Computed values

| Formula | Symmetry | Case | Theory | Result |
|---|---|---|---|---|
| ZnGeN2 | R-3m, no. 166 | +0.5% biaxial strain in the (0001) plane | PBE+U | energy difference ΔE with respect to the unstrained lattice 0.718 meV atom⁻¹; half-trace of the in-plane stress tensor (compression negative) 2.521 GPa |
| SnSiO4 | I-4, no. 82 | -1.2% uniaxial strain along [001] | r2SCAN meta-GGA | energy difference ΔE with respect to the unstrained lattice 0.244 meV atom⁻¹; longitudinal stress in uniaxial tension (+) or compression (−) -0.276 GPa |
| MgO | - | -2.4% biaxial strain in the (001) plane | PET-OMAD-S (machine-learned potential) | energy difference ΔE with respect to the unstrained lattice 12.24 meV atom⁻¹; half-trace of the in-plane stress tensor (compression negative) -9.169 GPa |
| wurtzite ZnO | P63mc | +2% biaxial strain in the (0001) plane | Tersoff (force field) | energy difference ΔE with respect to the unstrained lattice 6.500 meV atom⁻¹; half-trace of the in-plane stress tensor (compression negative) 4.422 GPa |
| C54-TiSi2 | - | +2% biaxial strain in the (001) plane | MACE-MPA-0 (machine-learned potential) | energy difference ΔE with respect to the unstrained lattice 9.256 meV atom⁻¹; half-trace of the in-plane stress tensor (compression negative) 5.274 GPa |
| Pd | - | +2.4% uniaxial strain along [001], other dimensions held | GFN1-xTB (tight binding) | energy difference ΔE with respect to the unstrained lattice 4.668 meV atom⁻¹; longitudinal stress in uniaxial tension (+) or compression (−) 3.435 GPa |
| GaBAs2 | P-4m2 | -1% biaxial strain in the (001) plane | PET-MAD-S 1.6 (machine-learned potential) | energy difference ΔE with respect to the unstrained lattice 2.149 meV atom⁻¹; half-trace of the in-plane stress tensor (compression negative) -1.951 GPa |
| D022 Al3V | - | +1.5% uniaxial strain along [110] | PET-OMAD-S (machine-learned potential) | energy difference ΔE with respect to the unstrained lattice 2.372 meV atom⁻¹; longitudinal stress in uniaxial tension (+) or compression (−) 3.489 GPa |
| zinc-blende BN | - | +3.6% uniaxial strain along [001], other dimensions held | GGA-PBE | energy difference ΔE with respect to the unstrained lattice 17.76 meV atom⁻¹; longitudinal stress in uniaxial tension (+) or compression (−) 27.00 GPa |
| wurtzite BP | P63mc | +3% uniaxial strain along [0001], other dimensions held | GFN1-xTB (tight binding) | energy difference ΔE with respect to the unstrained lattice 13.17 meV atom⁻¹; longitudinal stress in uniaxial tension (+) or compression (−) 11.34 GPa |
| Ca3PCl3 | Pm-3m | -3% biaxial strain in the (001) plane | GGA-PBEsol | energy difference ΔE with respect to the unstrained lattice 18.94 meV atom⁻¹; half-trace of the in-plane stress tensor (compression negative) -4.156 GPa |
| anatase TiO2 | I4_1/amd, no. 141 | +4.5% biaxial strain in the (110) plane, other dimensions held | GGA-PBEsol | energy difference ΔE with respect to the unstrained lattice 51.69 meV atom⁻¹; half-trace of the in-plane stress tensor (compression negative) 15.34 GPa |